Simulation summary

Sr6Ca2Mn5Fe3O24 (P2) by r2SCAN+U => magnetisation 0.40 T, spin polarisation at Fermi level 73 %